Crystal, System, Functional, Remark, Ground-state spin multiplicity
gaseous IrHCl⁺, cation of: chlorohydridoiridium, ωB97M-V//ωB97X-D3(BJ), -, 3
gaseous NbF2Cl⁺, cation of: chlorodifluoroniobium, ωB97M-V//ωB97X-D3(BJ), -, 2
gaseous MoMeCl3⁻, anion of: trichloro(methyl)molybdenum, ωB97M-V//ωB97X-D3(BJ), -, 4
gaseous Cr(PF3)3⁻, anion of: tris(trifluorophosphine)chromium, ωB97M-V//ωB97X-D3(BJ), a ground state's spin is unsure, 6
gaseous ZrCl(NMe2)2⁺, cation of: chlorobis(dimethylamido)zirconium, ωB97M-V//ωB97X-D3(BJ), -, 1
gaseous Mo(C6H6)(CO)⁺, cation of: (benzene)(carbonyl)molybdenum, ωB97M-V//ωB97X-D3(BJ), -, 2
gaseous ReCp(CO)2(NMe3), -, ωB97M-V//PBE0-D3(BJ), -, 1
gaseous RhF3⁺, cation of: rhodium trifluoride, ωB97M-V//ωB97X-D3(BJ), a ground state's spin is unsure, 2
gaseous MnF4⁺, cation of: manganese tetrafluoride, ωB97M-V//ωB97X-D3(BJ), -, 3
gaseous CoOI⁺, "rearranged, cation of: iodooxocobalt", ωB97M-V//ωB97X-D3(BJ), -, 4
gaseous MoBr5⁺, cation of: molybdenum pentabromide, ωB97M-V//ωB97X-D3(BJ), a ground state's spin is unsure, 1
gaseous MoI3, -, ωB97M-V//PBE0-D3(BJ), -, 4
gaseous Ru(OMe)3, name: trimethoxoruthenium, ωB97M-V//ωB97X-D3(BJ), -, 2
gaseous MnBr(CO)3⁺, cation of: bromotricarbonylmanganese, ωB97M-V//ωB97X-D3(BJ), -, 6
gaseous CuO2, name: copper dioxide, ωB97M-V//ωB97X-D3(BJ), a ground state's spin is unsure, 4
gaseous Ru(NH2)2⁺, cation of: diamidoruthenium, ωB97M-V//ωB97X-D3(BJ), -, 2